Simulation summary

Within LDA, Al3N2Sb (P3m1) is found to have a formation energy of -0.9 eV per atom. Within OFR2, Al2Y (I4/mmm) is found to have a formation energy of -0.3 eV per atom. As measured, Al2Y (Fd-3m) has a formation enthalpy of -151 kJ/mol (298 K). Within rev-vdW-DF2, TiNbSi2As2 (P4mm) is found to have a formation energy of -0.6 eV per atom. Within GGA-PBEsol, Ge4LaSr (I-4m2) is found to have a formation energy of -0.6 eV per atom. Within MACE-MPA-0 (machine-learned potential), lanthanum scandium oxide (Imma) is found to have a formation energy of -3.7 eV per atom. AgSi (Immm) was studied in r2SCAN+SOC, where its formation energy equals 0.3 eV per atom. calcium difluoride (Pnnm) was studied in PBEsol+D3, where its formation energy equals -4.2 eV per atom. In the lab, CaF2 (Fm-3m) shows a formation enthalpy of -1228 kJ/mol (298 K). Lu2NS (P6_3/mmc) was studied in GGA-PBEsol, where its formation energy equals -1.9 eV per atom. Within HSE06, NiCuTe (P4/nmm) is found to have a formation energy of -0.2 eV per atom. A15 Mo3Sn was studied in rSCAN (remark: doubtful: it includes the strain energy of another functional's geometry), where its formation energy equals 0.0 eV per atom. Within r²SCAN, Cl3K2Na (I4/mmm) is found to have a formation energy of -2.2 eV per atom. Au5SbSi (P4/mmm) was studied in LDA, where its formation energy equals 0.0 eV per atom. Ag3AuTi2 (P4mm) was studied in AM05 (remark: doubtful: it includes the strain energy of another functional's geometry), where its formation energy equals -0.1 eV per atom. Within r²SCAN, Ge4Ti4VZr3 (I-42m) is found to have a formation energy of -0.5 eV per atom. Ge3Pb2 (R-3m) was studied in r²SCAN, where its formation energy equals 0.2 eV per atom. Within GGA-PBEsol, Cd2CoNi (P4/mmm) is found to have a formation energy of 0.2 eV per atom. Within SevenNet-l3i5+D3(BJ) (machine-learned potential), Ca4MgTe5 (Immm) is found to have a formation energy of -1.5 eV per atom. Within GGA-PBEsol, Pb2Zn2S3Te (R3m) is found to have a formation energy of -0.4 eV per atom. MgTlO6I (P312) was studied in WC (remark: doubtful: it includes the strain energy of another functional's geometry), where its formation energy equals -0.9 eV per atom. C4Hf3Mo (Cmmm) was studied in LDA, where its formation energy equals -0.8 eV per atom. SnS2 (Fd-3m) was studied in LDA (remark: doubtful: it includes the strain energy of another functional's geometry), where its formation energy equals -0.5 eV per atom. When SnS2 (berndtite, P-3m1) is measured, the formation enthalpy is -40 kcal/mol. MgZnZr2 (P4/mmm) was studied in SG4, where its formation energy equals -0.1 eV per atom. Within vdW-DF, Zn2GeO4 (I-42m) is found to have a formation energy of -1.7 eV per atom. AgCuZr (P-6m2) was studied in HSE06 (remark: doubtful: it includes the strain energy of another functional's geometry), where its formation energy equals 0.0 eV per atom. Within HSE06, Mo9Ta2Ti (Immm) is found to have a formation energy of -0.1 eV per atom. Within r²SCAN, FeGa2Se4 (P-42m) (remark: not the ground state) is found to have a formation energy of -0.6 eV per atom. Within LDA, potassium chlorostannate (P-3m1) (remark: doubtful: it includes the strain energy of another functional's geometry) is found to have a formation energy of -1.6 eV per atom. As measured, K2SnCl6 (Fm-3m) has a formation enthalpy of -362.9 kcal/mol (single crystal). Al3N6Sc2Y (P3m1) was studied in LDA (remark: doubtful: it includes the strain energy of another functional's geometry), where its formation energy equals -1.8 eV per atom. SiTa (I4_1/amd) was studied in optB86b-vdW, where its formation energy equals -0.2 eV per atom. Within GAM, Li3TaO4 (I-42m) is found to have a formation energy of -2.2 eV per atom. Within LDA, VIrGa (P-62m) (remark: doubtful: it includes the strain energy of another functional's geometry) is found to have a formation energy of -0.5 eV per atom. CaMg2NP (P4/mmm) was studied in PET-OMat-S+D3(BJ) (machine-learned potential), where its formation energy equals -0.9 eV per atom.